Computed values

The 17 O atoms (those within 4 Å of the defect) at an O vacancy holding two H (charge 0; as two H on metals; the missing O was bonded to 3 Ga; nearest metals Ga at 1.6 Å, Ga at 2.1 Å, Ga at 2.8 Å, Ga at 2.9 Å and Zn at 3.3 Å) in amorphous InGaZnO4 cooled from the melt at 3 K/ps was studied in DFT-r2SCAN (remark: not checked against measurements; a learned potential made the glass; includes a lasting rearrangement of the glass), where its initial-state contribution to the mean oxygen 1s binding-energy shift from the same atoms in the absence of the defect equals -0.13 eV.